Simulation summary

DFT-PBEsol predicts that polar orthorhombic (Pca21) HfO2 with La on 12.5% of the cation sites and W on 6.25% of the cation sites (stress-free, one quasi-random Hf26La4W2O64 cell, uniform polarization reversal with the polar and spacer layers swapping roles) (remark: not checked against measurements; another path to the same state is lower) has a polarization reversal barrier of 53.2 meV per formula unit.
r2SCAN+rVV10//rev-vdW-DF2 predicts that the reaction Mo((CH3)3CN)2(N(CH3)2)(NH3)* → Mo((CH3)3CN)2(NH3)* + N(CH3)2* on Mo/N-terminated β-Mo2N(001) (remark: this method puts whole depositions too far uphill; the program warned about an electronic state) has a ΔE of reaction with adsorbates at infinite separation of 0.05 eV.
PBEsol on r2SCAN geometries predicts that Cu diffusion by exchange with a vacancy in cubic NZr (Fm-3m) (N-site substitutional–vacancy pair, vacancy also on the N site) (remark: the same calculation in r2SCAN missed its lab check) has a Q at fixed vacancy concentration of 2.98 eV.
DFT-HSE06 gives hexagonal GaHfPd (P-62c) (r2SCAN lattice parameters and atomic positions) a mean Fermi velocity v_F of 3.14 ×10⁵ m/s.